Simulation summary

Formula  System  Functional  Remark  Result
amorphous In-Zn-O with In:Zn = 1:2  Zn atom (bonded to 4 O; 3.98 Å from the defect) at an O vacancy holding one H (charge +1; as H on metal; the missing O was bonded to 1 In and 3 Zn; nearest metals Zn at 1.9 Å, Zn at 1.9 Å, In at 2.4 Å, Zn at 2.8 Å and In at 3.0 Å)  r2SCAN meta-GGA  such values missed their lab check; a learned potential made the glass; includes a lasting rearrangement of the glass  ⁶⁷Zn quadrupole coupling C_Q (eQV_zz/h) 37.9 MHz; quadrupolar asymmetry 0.25
amorphous Ga-Zn-O with Ga:Zn = 1:5  Zn atom (bonded to 3 O; 3.62 Å from the defect) at an O vacancy (charge +2; the missing O was bonded to 4 Zn; nearest metals Zn at 1.6 Å, Zn at 1.9 Å, Zn at 2.2 Å, Zn at 2.5 Å and Zn at 3.1 Å)  r2SCAN meta-GGA  such values missed their lab check; a learned potential made the glass; includes a lasting rearrangement of the glass  ⁶⁷Zn quadrupole coupling C_Q (eQV_zz/h) 54.2 MHz; quadrupolar asymmetry 0.14
amorphous In-Zn-O with In:Zn = 1:1  Zn atom (bonded to 4 O; 3.20 Å from the defect) at an O vacancy (charge 0; the missing O was bonded to 3 In; nearest metals In at 2.0 Å, In at 2.3 Å, In at 2.6 Å, Zn at 3.2 Å and Zn at 3.3 Å)  HSE06 on r2SCAN geometries  such values missed their lab check; a learned potential made the glass; it may ionize in a larger cell  ⁶⁷Zn quadrupole coupling C_Q (eQV_zz/h) 22.4 MHz
amorphous Ga-Zn-O with Ga:Zn = 1:1  Zn atom (bonded to 4 O and 1 H; to 4 O without the defect; 1.90 Å from the defect) at an O vacancy holding one H (charge -1; as H on metal; the missing O was bonded to 2 Ga and 2 Zn; nearest metals Ga at 1.1 Å, Ga at 1.7 Å, Zn at 2.3 Å, Zn at 2.4 Å and Zn at 3.5 Å)  LAK on r2SCAN geometries  such values missed their lab check; a learned potential made the glass; metals trap two of the electrons  ⁶⁷Zn quadrupole coupling C_Q (eQV_zz/h) 11.2 MHz